Simulation summary

At the DFT-r2SCAN level, rock-salt CoO [Fm-3m] shows a density ρ of 6.58 g/cm³, an energy above the convex hull of competing phases of 120 meV/atom and a cohesive energy (E_coh) of 4.86 eV atom⁻¹. When it is measured, the density is 6.438 g/cm³ (rock salt, 299 K, X-ray density) and the cohesive energy is 911.8 kJ/mol (standard enthalpy of atomisation at 298 K).